Task: estimate the rev-vdW-DF2 result for a sheet of ordered W0.5Mo0.5Se1.5Te0.5 (+1.5% uniaxial strain along a shortest lattice vector) (remark: doubtful).
Answer: ionization potential (IP) 5.52 eV

Q: What does HSE06 give for a sheet of InS (+2.4% uniaxial strain along a shortest lattice vector, other dimensions held)?
A: The ionization potential (IP) is 6.84 eV.

Q: What does LDA give for a sheet of ordered BaSn0.5Ge0.5Te2 (remark: doubtful)?
A: The ionization potential (IP) is 3.85 eV.

Task: estimate the HSEsol result for a sheet of GeBiInTe4 (remark: doubtful).
Answer: ionization potential (IP) 5.53 eV